First-principles data

Within r²SCAN+SOC, HfIn2Rh4Si (P4/mmm, no. 123) (-1% (001) biaxial strain) is found to have an electronic density of states near the Fermi level (within about 0.2 eV) of 0.428 states/eV per atom, a total energy per atom referenced to zero strain of 1.967 meV per atom and a mean biaxial stress (tension positive) of -2.023 GPa.

Ag5Al3 (C2/m) was studied in HSE, where its atomic volume equals 16.8 Å³ per atom.

Within GGA-PBEsol, AgAl6Sn (P4/mmm, no. 123) is found to have a calculated Eg of 0.00 eV.

Within TM, Cu2F8PSr (P-1, no. 2) is found to have an electronic density of states near the Fermi level (within about 0.4 eV) of 0.325 states/eV per atom.